Simulation summary

Mg₂ScOsO₆ (R3); r2SCAN; mass density: 5.82 g/cm3; atomisation energy per atom: 5.80 eV atom⁻¹
RbPt₂Ge₂ (I4/mmm); r2SCAN; mass density: 8.62 g/cm3; atomisation energy per atom: 4.45 eV atom⁻¹; DOS at the Fermi level: 0.57 per eV per atom
CaMgN₂ (P6₃/mmc); r2SCAN; mass density: 3.15 g/cm3; energy above the lowest-energy combination of other phases: 230 meV per atom; atomisation energy per atom: 3.96 eV atom⁻¹
Mn₂BrCl₃ (P3̄m1); PBE; mass density: 3.55 g/cm3; energy above the lowest-energy combination of other phases: 49 meV per atom; atomisation energy per atom: 3.23 eV atom⁻¹
Co₂Mn₃O₈ (R3m); r2SCAN; mass density: 5.17 g/cm3; atomisation energy per atom: 4.95 eV atom⁻¹; DOS at the Fermi level: 0.30 per eV per atom; vs expt.: Co2Mn3O8 (orthorhombic, Pmn21): density = 5.13 g/cm³
MnSe2 (Pnnm); r2SCAN+rVV10; mass density: 5.39 g/cm3; energy above the lowest-energy combination of other phases: 82 meV per atom; atomisation energy per atom: 3.56 eV atom⁻¹; DOS at the Fermi level: 0.11 per eV per atom
CaMg₂TeO₆ (R3); r2SCAN; mass density: 4.60 g/cm3; energy above the lowest-energy combination of other phases: 66 meV per atom; atomisation energy per atom: 4.86 eV atom⁻¹
Bi₂CuO₂I₃ (P2₁/m); r2SCAN+rVV10; mass density: 7.22 g/cm3; energy above the lowest-energy combination of other phases: 23 meV per atom; atomisation energy per atom: 3.26 eV atom⁻¹
KLiAl₂S₄ (I4̄); r2SCAN; mass density: 2.09 g/cm3; energy above the lowest-energy combination of other phases: 95 meV per atom; atomisation energy per atom: 4.09 eV atom⁻¹
Rb₃CdInCl₆ (R3̄c); r2SCAN+rVV10; mass density: 3.46 g/cm3; energy above the lowest-energy combination of other phases: 20 meV per atom; atomisation energy per atom: 3.15 eV atom⁻¹
Cs₂HgTcBr₆ (Fm3̄m); r2SCAN; mass density: 4.63 g/cm3; energy above the lowest-energy combination of other phases: 64 meV per atom; atomisation energy per atom: 2.77 eV atom⁻¹
trisodium hexafluoroaluminate (P2₁/c); r2SCAN; mass density: 3.02 g/cm3; energy above the lowest-energy combination of other phases: -34 meV per atom; atomisation energy per atom: 4.61 eV atom⁻¹; vs expt.: density = 2.9 g/cm³ (monoclinic, 293 K)